Q: What does transition-state theory with Eckart tunneling on r2SCAN-D4//ωB97X-D3(BJ) give for the gas-phase protolysis Pt(MeCp)(CH3)3 + HI → Pt(MeCp)(CH3)2I + CH4 (remark: the same calculation in ωB97M-V missed its lab check on rates)?
A: The log10 of the bimolecular rate constant in cm³/(molecule·s) at 100 °C (high-pressure limit) is -24.2, the log10 of the bimolecular rate constant in cm³/(molecule·s) at 200 °C (high-pressure limit) is -22.2, the log10 of the bimolecular rate constant in cm³/(molecule·s) at 300 °C (high-pressure limit) is -20.8 and the log10 of the bimolecular rate constant in cm³/(molecule·s) at 400 °C (high-pressure limit) is -19.8.